First-principles data

Within HSE06, cubic BaSrRe₂O₆ (Fm3̄m, no. 225) is found to have an E (HSE06) of 258 GPa, a shear modulus (HSE06) of 100 GPa and a bulk modulus of elasticity of 200 GPa.
tetragonal In₅Ge₃ (P4̄m2, no. 115) was studied in PBEsol, where its formation energy per atom equals 0.0 eV/atom.
trigonal CoF₂ (P3̄1m, no. 162) was studied in r²SCAN+U, where its formation energy per atom equals -2.3 eV/atom. In the lab, CoF2 (P42/mnm) shows a formation enthalpy of -692 kJ/mol (single crystal, 298 K).
Within r²SCAN, the (10-10) surface of Nb2W6Mn (P-3m1) is found to have a specific surface energy of 3.2 J m⁻².